Computed values

alpha-alane (aluminum hydride), under biaxial strain of -2.4% in the (0001) plane, other dimensions fixed
functional: DFT (LDA)
remark: doubtful
hole mass (harmonic mean over directions): 0.937 m_e

Lu4AlNbO10 in Cc, monoclinic, +1.5% isotropic strain within the (001) plane
functional: r²SCAN+D3(BJ)
remark: doubtful
hole mass (harmonic mean over directions): 3.642 m_e

Cu2GaAlO4 in P2/m
functional: DFT (r2SCAN)
remark: doubtful
hole mass (harmonic mean over directions): 1.138 m_e

Li6S2HCl in C2, monoclinic
functional: PBE+D4
remark: doubtful
hole mass (harmonic mean over directions): 1.775 m_e

TlGeI3 in R3m, rhombohedral, [0001] axis strained uniaxially by -0.8%
functional: DFT (r2SCAN)
hole mass (harmonic mean over directions): 0.179 m_e
energy relative to the unstrained cell: 0.134 meV/atom
uniaxial stress, positive in tension: -0.064 GPa

Al3N2P in Amm2
functional: PBE+D4
remark: doubtful: it relaxed to a cell whose proportions differ from the given one's by over 8%
hole mass (harmonic mean over directions): 1.799 m_e

SrMgOS in R3m, rhombohedral
functional: revTPSS
hole mass (harmonic mean over directions): 0.627 m_e

Pb2BiTaO6 in Amm2, +3.38% shear strain between [001] and [100]
functional: DFT (PBEsol)
hole mass (harmonic mean over directions): 0.609 m_e
energy relative to the unstrained cell: -0.243 meV/atom
shear stress: -0.048 GPa

cubic sodium tantalate, under biaxial strain of +3% in the (001) plane, other dimensions fixed
functional: DFT (PBEsol)
remark: doubtful
hole mass (harmonic mean over directions): 1.672 m_e

smithsonite (zinc carbonate) in R-3c, rhombohedral, under 10 GPa
functional: DFT (PBEsol)
hole mass (harmonic mean over directions): 1.605 m_e

ordered InGa0.5Al0.5O3 in P-6m2, hexagonal
functional: PBE+D3
hole mass (harmonic mean over directions): 1.810 m_e

rutile germanium dioxide in P4_2/mnm, tetragonal, +1% isotropic strain within the (001) plane
functional: PBE+D3(BJ)-ATM
hole mass (harmonic mean over directions): 1.351 m_e
energy relative to the unstrained cell: 1.941 meV/atom
mean in-plane stress, positive in tension: 3.166 GPa